Compound	Symmetry	Case	Functional	Remark	Result
TiP2O6F2	P-3m1	sheet, 3 layers	HSE06+D3	-	EA 4.93 eV
ZrNbRuC	P-6m2	-	PBEsol	-	near-Fermi-level density of states (DOS, window half-width ≈ 0.4 eV) 0.606 states/eV per atom
NbSe2Br2	C2/m	Te_{Se} defect (site 1 of 2), on 1 of 20 sublattice sites	optB86b-vdW	doubtful: it includes the strain energy of another functional's geometry	substitution energy 0.48 eV
Ga7N3SbAs3	R3	-	PET-OMAD-S (machine-learned potential)	-	GH 50.90 GPa; modulus of elasticity (Hill average) 129.2 GPa; C11 173.5 GPa; C12 54.38 GPa; C13 48.11 GPa; C33 191.0 GPa
Ba2RuN2	I4/mmm	neutral Ru_{i} defect, vs. pure elements, 25 atoms/cell	PBEsol	doubtful	ΔEf 2.46 eV
TaAs2	C2/m	-	HSE06	-	calculated highest occupied to lowest unoccupied eigenvalue gap 0.028 eV
La2ScZn(110) slab	P4mm	7.5 Å thick layer	r2SCAN+SOC	-	near-Fermi-level density of states (DOS, window half-width ≈ 0.2 eV) 1.158 states/eV per atom
CaGe2O5	P-1	C substituting for O (site 1 of 5), 1 in 20	r²SCAN	-	substitution energy 7.51 eV